DFT results

* Ga4B2As5Sb [P3m1], neutral B vacancy defect (site 1 of 2), 36-atom supercell, referenced to the pure elements: DFT-LDA (remark: doubtful: it includes the strain energy of another functional's geometry) formation energy 0.53 eV
* SnGe6STe6 [Cm], neutral Ge vacancy (site 3 of 6), 42-atom cell, from the pure elements: DFT (r2SCAN) (remark: doubtful) formation energy 0.47 eV
* Cr2Ti2CN3 [R-3m]: hybrid DFT (HSE06) (remark: doubtful: it includes the strain energy of another functional's geometry) formation energy -0.94 eV per atom
* (010) Sc4BBrCl4 surface [C2/m], 5.3 Å thick film: r2SCAN+SOC density of states within about 0.2 eV of the Fermi level 0.638 states/eV per atom
* TaN [I41md]: DFT (PBEsol) formation energy -1.30 eV per atom [experiment: TaN (phase not stated): formation enthalpy = -252.3 kJ/mol (298 K)]
* (11-20) Ni3Co4Ir surface [P3m1], 5.1 Å thick film: DFT (PBEsol) work function 4.75 eV
* Sn3TiS7Te [P3m1], substitutional As on the S site (site 2 of 7), 1 of 21 replaced: DFT (PBEsol) density of states within about 0.4 eV of the Fermi level 0.349 states/eV per atom
* (10-10) Ga2IrBa surface [R-3m], 12.3 Å thick film: r2SCAN+SOC (remark: doubtful: it includes the strain energy of another functional's geometry) surface energy 1.12 J/m²
* MnV2Zr [Immm]: DFT (r2SCAN) lattice constant a 3.027 Å, lattice constant b 4.357 Å, lattice constant c 8.916 Å, density 7.005 g/cm³, mean distance to the nearest neighbour 2.566 Å, mean distance from Zr to its 14 nearest neighbours 2.858 Å
* SrS3 [Aea2]: r2SCAN+rVV10 calculated widest gap near the Fermi level 1.253 eV, calculated gap between filled and empty levels 1.253 eV
* Ga3Al2N3SbAs [Cm]: DFT (r2SCAN) mean distance from As to its 4 nearest neighbours 2.379 Å, mean distance from Sb to its 4 nearest neighbours 2.572 Å
* Sc2PtPdGa4 [Amm2], (010) surface, 6.3 Å film: DFT (PBEsol) work function 4.42 eV